Calculated properties

crystal & space group & case & lab value & functional & calculated band gap [eV] \\
\hline
HfIn$_4$Ta & P4/mmm & (001) in-plane biaxial strain of -1% & - & WC+SOC & 0.00 \\
Hf$_4$W & I4/m & - & - & r2SCAN & 0.00 \\
In3GaP2As2 & Amm2 & - & - & CAM-B3LYP & 3.26 \\
YNiCu & P-6m2 & - & - & HSE06 & 0.00 \\
ZnIr2Se4 & Fd-3m & - & - & LAK & 1.14 \\
ilmenite-type MgO$_3$Sn & - & - & MgO3Sn (phase not stated): optical gap 3.38 eV (film, direct allowed, spray-deposited from 1:1 Mg:Sn solution, annealed at 500 C, Tauc plot) & HSE06 & 4.51 \\
ordered Hg$_{0.25}$Mg$_{0.75}$Te & Amm2 & - & - & DD-RSH-CAM & 2.13 \\
CsH$_2$N & P2$_1$/m & - & - & HSE06 & 3.34 \\